With PBEsol on r2SCAN+rVV10 geometries, we obtain for a short-circuited Mo(110)/wurtzite Al0.67Sc0.33N(0001)/Mo(110) capacitor (8 cation planes thick, ordered alloy with zigzag chains of the rarer cation, bcc Mo strained to fit the film, single domain, with 1/3 F added for each outermost cation at its top interface, polarized away from the top interface) (remark: the same calculation in HSE06 missed its lab check; an interface reacted) an electron Schottky barrier height with polarization pointing away from the interface of 0.85 eV, an electron Schottky barrier height with polarization pointing toward the interface of 1.12 eV, a depth of the valence-band maximum below the electrode Fermi level (P away from the interface) of 1.92 eV and a hole Schottky barrier height with polarization pointing toward the interface of 1.64 eV.